Computed values

YTeBr (Pmmn); r2SCAN+rVV10; bulk modulus K 24 GPa
K2Ta3Cl9 (C2/m, no. 12); hybrid DFT (HSE06); computed minimum direct band gap 1.93 eV; computed E_gap with SO coupling 1.80 eV
Sc3Co2Ge3 (Cmcm), (010) surface; DFT (r2SCAN); surface energy γ 1.1 J/m²
Ba2RhGe (P21/m, no. 11); DFT (r2SCAN); shear modulus 8 GPa; E-modulus 22 GPa